a-SiO₂ slab with 4.1 surface OH per nm², methoxo(methyl)bis(methylcyclopentadienyl)hafnium adsorbed on a full inhibitor layer of acetic acid (bound by AcOH + OH* → C2H3O2* + H2O; 3.4 per nm²), less one molecule per cell,, 1.45 nm² periodic slab, gas held at 10 Pa | transition-state theory on optB88-vdW//r2SCAN+rVV10 (remark: not checked against measurements; one patch of a glass that a learned potential made; the slab has a lower form; with estimated vibrations) | log₁₀ of the equilibrium fractional surface coverage of the undissociated molecule at 250 °C, reactions excluded: -2.9
gaseous trifluoroacetic acid (CF3COOH), F atom (bonded to C; one of 3 alike), isolated gas-phase molecule | r2SCAN on r2SCAN+rVV10 geometries | Bader charge on F in the ground state: -0.65 e | q_Bader(F) with the core hole (hole charge included): 0.09 e
4H-SiC, interstitial Rh, total spin moment of 1 μB in the +2 charge state and 2 μB in the +1 charge state | r2SCAN (remark: the spin is unsure; such values missed their lab check) | full width at half maximum of the emission band at 0 K for electron capture at charge +2: 0.34 eV
Ta (Im-3m), randomly placed interstitial C atoms, 6.0 per 100 lattice sites | PBEsol | typical nearest-neighbor distance d(C–C): 4.18 Å | typical dNN(C→Ta): 2.05 Å | typical nearest-neighbor distance d(Ta–Ta): 2.77 Å
gaseous FeF(CO)4⁻, singlet, anion of: tetracarbonylfluoroiron | ωB97X-D3(BJ) | distance between Fe and F: 1.969 Å | center-to-ligand d_min(Fe–C): 1.753 Å | longest centre–ligand distance r_max(Fe–C): 1.802 Å | smallest C–Fe–C bond angle: 94 deg | maximum C-Fe-C angle: 120 deg | smallest angle subtended at iron by its carbon and fluorine neighbours: 86 deg
free-standing (101) slab of polar orthorhombic (Pca21) ZrO₂ with 6 cation layers, polar axis along c, clean surfaces | one-shot HSE06 on r2SCAN+rVV10 orbitals and geometries (remark: this method missed its lab check; it may have no barrier to the lower form; only metastable; the k-mesh can miss a band edge) | bulk-based ionization potential (IP) of the positive polar face: 6.57 eV | ionization energy from the bulk VBM at the negative polar surface: 8.05 eV
bare Co(0001), tricarbonyl(trimethylenemethane)ruthenium adsorbed on a full inhibitor layer of (dimethylamino)trimethylsilane (bound by SiMe3(NMe2) → SiC5H14N* + ½ H2; 2.0 per nm²), 1.47 nm² cell | transition-state theory on optB88-vdW//r2SCAN+rVV10 (remark: not checked against measurements; it binds more strongly between the inhibitors; rates may be too high at low temperature; with estimated vibrations) | molecular desorption activation energy from the local Arrhenius slope at 250 °C: 0.74 eV | log10(k_des/s⁻¹) for molecular desorption at 150 °C: 8.8 | log10(k_des/s⁻¹) for molecular desorption at 250 °C: 10.5 | log10(k_des/s⁻¹) for molecular desorption at 350 °C: 11.6
Nb₂O₅ glass, one Ne atom | r2SCAN+rVV10 (remark: not checked against measurements; a learned potential made the glass) | median lowest-site insertion energy E_ins (5 cells, free-gas reference, negative = bound): -0.15 eV | incorporation energy with zero-point correction at the most stable site (from the free gas, negative if exothermic, median over 5 cells): -0.14 eV
an adlayer of atomic Co on Co/Si-terminated CoSi(100), 1.17 nm² cell | RPBE//rev-vdW-DF2 (remark: not checked against measurements; the surface itself rearranges; lies above a mixture of thinner and denser layers in rev-vdW-DF2; may include the slab's own magnetism) | average formation energy per adsorbate with respect to solid Co, 7.7 adsorbates/nm²: 0.62 eV | average formation energy per adsorbate with respect to solid Co, 10.2 adsorbates/nm²: 0.59 eV
amorphous gallium-zinc oxide (1:1 Ga:Zn), Ga atom (neighbours O at 1.77, 1.87, 1.89 and 1.93 Å; nearest metal Ga at 2.79 Å; 2.26 Å from the defect) at an O vacancy (charge +1; the missing O was bonded to 2 Ga and 1 Zn; nearest metals Zn at 1.9 Å, Ga at 2.1 Å, Ga at 2.3 Å, Ga at 3.2 Å and Zn at 3.2 Å) | HSE06 on r2SCAN geometries (remark: a learned potential made the glass; it may ionize in a larger cell; this form is never the stable one in HSE06) | integrated s spin density within the atom's PAW sphere: 0.005 electrons | p-projected spin density integrated over the atomic PAW sphere: 0.002 electrons | d spin density integrated over the atom's PAW sphere: 0.004 electrons
baddeleyite-type HfO₂, Ni atom occupying a Hf lattice site, defect charge +1, electron spin 1/2, point symmetry ~C1 | r2SCAN on HSE06 geometries (remark: a lower, rearranged state exists; the ground state is unsure) | total spin-up minus spin-down population of the Hf atoms: -0.03 electrons | total spin-up minus spin-down population of the Ni atoms: -0.01 electrons | total spin-up minus spin-down population of the O atoms: 1.03 electrons
bare Ru(0001) substrate, ordered monolayer of the phosphonic acid C12H11O3P (R-PO(OH)2 → RPO3H* + ½ H2, R = biphenyl-4-yl), Γ = 4.54 molecules nm⁻², 2/cell | optB88-vdW on rev-vdW-DF2 geometries (remark: not checked against measurements; noisy by about 0.05 eV) | work function of the bare surface: 5.32 eV